DFT results

Compound & System & Theory & Ionization energy [eV] \\
\hline
OsSe$_2$ & (001)-oriented film, ~9 Å thick & optB88-vdW & 5.01 \\